gas-phase reaction TiCl3(NH2) → TiCl3 + NH2
functional: PBE0-D3(BJ)
Ti-N internuclear distance to the outgoing ligand in the undissociated reactant: 1.839 angstrom
summed Wiberg-Mayer bond order to the departing ligand: 1.21
inverse compliance constant of the breaking bond: 388 N/m
Bader charge of the leaving ligand in the reactant: -0.41 e
electronic dissociation energy to unrelaxed fragments: 359 kJ mol⁻¹